First-principles data

| compound | system | method | remark | result |
|---|---|---|---|---|
| amorphous HfO2 with 6.7 OH per nm² | reaction O-H* + Hf(NMe2)4 → O-Hf(NMe2)3* + HNMe2 (Hf(NMe2)4 = tetrakis(dimethylamido)hafnium) at a full inhibitor layer of 1,3-dimethylimidazol-2-ylidene (bound by IMe + H* → C5H9N2*; 0.8 per nm²), 1.19 nm² cell, gas at 10 Pa | transition-state theory on rev-vdW-DF2//r²SCAN+rVV10 | not checked against measurements; one patch of a glass that a learned potential made; with estimated vibrations | lg(k_rev/s⁻¹), T = 250 °C 4.1; Arrhenius activation energy for product desorption into the gas phase at 250 °C 0.77 eV; decadic logarithm of the rate constant for release of the gaseous product from the surface in s⁻¹ at 250 °C 11.8; log10 γ (γ = reaction probability per collision) at 250 °C 0.0 |
| clean W(110) | reaction [C4H3N]H* + MoCl5 → [C4H3N]MoCl4* + HCl at a full inhibitor layer of pyrrole (bound by pyrrole → C4H4N* + ½ H2; 4.7 per nm²), 1.48 nm² cell, gas at 10 Pa | transition-state theory on optB88-vdW//r²SCAN+rVV10 | not checked against measurements; each molecule is taken to wait as the bound ion; from a constrained structure, not a true saddle; with estimated vibrations | lg(k_rev/s⁻¹), T = 400 °C 9.3; log10 γ (γ = reaction probability per collision) at 400 °C -1.3 |
| pristine TiN(100) | reaction RuO4 → RuO3* + O* at a full inhibitor layer of pivalic acid (bound by tBuCOOH → C5H9O2* + ½ H2; 3.9 per nm²), 1.78 nm² cell, gas at 10 Pa | transition-state theory on optB88-vdW//r²SCAN+rVV10 | not checked against measurements; each molecule is taken to wait as the bound ion; from a constrained structure, not a true saddle; the reference layer relaxed to a lower form; the top may be a constrained point on the way into the layer; with estimated vibrations | lg(k_rev/s⁻¹), T = 250 °C -19.3; log10 γ (γ = reaction probability per collision) at 250 °C -9.5 |
| clean Mo(110) | reaction Hf(NMe2)4 → C8H23HfN4* + H* (by C-H scission; Hf(NMe2)4 = tetrakis(dimethylamido)hafnium) at a full inhibitor layer of butanethiol (bound by BuSH → C4H9S* + ½ H2; 5.9 per nm²), less one molecule per cell,, 1.54 nm² cell, gas at 10 Pa | transition-state theory on rev-vdW-DF2//r²SCAN+rVV10 | not checked against measurements; a higher saddle may lie on the way; a product has no bond to the surface, and might desorb; an unconfirmed saddle; with estimated vibrations | lg(k_rev/s⁻¹), T = 250 °C -4.9 |